LiAl₅O₈ [F-43m] by r2SCAN+rVV10 => bulk modulus 201 GPa
D019 ZrNi₃ by DFT (r2SCAN) => bulk modulus 188 GPa
C54 TiGe₂ [Fddd] by DFT (r2SCAN) => bulk modulus 122 GPa
W₅Re [Cmmm] by DFT (r2SCAN) => bulk modulus 331 GPa
Sr₆YGa(BO₃)₆ [R-3] by DFT (r2SCAN) => bulk modulus 91 GPa
KNa₃WO₅ [C2/m] by r2SCAN+rVV10 => bulk modulus 58 GPa
Mg₂Pt₃Ga [R-3m] by DFT (r2SCAN) => bulk modulus 154 GPa
Ag₂S₂O₇ [P-1] by r2SCAN+rVV10 => bulk modulus 47 GPa
HfMo₂O₈ [P2₁3] by DFT (r2SCAN) => bulk modulus 90 GPa
ScMoO₄ [P2/c] by DFT (r2SCAN) => bulk modulus 136 GPa
ScVC₂ [R-3m] by DFT (r2SCAN) => bulk modulus 236 GPa
Ba₃SiS₅ [Pnma] by DFT (r2SCAN) => bulk modulus 43 GPa
LiNd(SO₄)₂ [P-1] by DFT (r2SCAN) => bulk modulus 59 GPa
AuSi [Cmcm] by r2SCAN+rVV10 => bulk modulus 63 GPa
RbAuS₃ [C2/c] by r2SCAN+rVV10 => bulk modulus 18 GPa
YFe₃ [R-3m] by DFT (r2SCAN) => bulk modulus 109 GPa
Sc₃TlO [Pm-3m] by r2SCAN+rVV10 => bulk modulus 111 GPa
double perovskite Sr₂CoNbO₆ [Fm-3m] by r2SCAN+U => bulk modulus 188 GPa
LiRhSi [P4/nmm] by DFT (r2SCAN) => bulk modulus 71 GPa
KLuMnWO₆ [P2₁] by r2SCAN+U => bulk modulus 90 GPa
CaNi2Hg [Pmma] by DFT (r2SCAN) => bulk modulus 78 GPa
Zn₂Sn₂Sb₃N [C2] by r2SCAN+rVV10 => bulk modulus 62 GPa
NpO₂F₂ [R-3m] by r2SCAN+rVV10 => bulk modulus 44 GPa
BaV₂N₄ [P-31m] by DFT (r2SCAN) => bulk modulus 88 GPa